Computed values

1. disordered RuO$_{2}$ on Ru(0001) with an OH density of 3.8 nm⁻² (ruthenium native-oxide model), reaction O-H* + CoCp2 → O-Co(C5H5)* + CpH (CoCp2 = bis(cyclopentadienyl)cobalt), A = 1.57 nm² per cell: r2SCAN+rVV10 (remark: one patch of a glass that a learned potential made) length of the new Co-O bond in the product 1.83 Å